Calculated properties

| Formula | Symmetry | Theory | Surface energy per unit area [J/m2] |
|---|---|---|---|
| Mn2Sc3AlO8(100) surface | #212 | r2SCAN meta-GGA | 1.27 |